First-principles data

cubic Ta3VC4 (space group Pm-3m, #221), +1.6% [001] uniaxial strain by PBEsol+DMFT => largest long-lived d-shell local moment in the paramagnetic state 0.327 Bohr magnetons, max. instantaneous d moment 1.809 Bohr magnetons, quasiparticle mass renormalization 1.202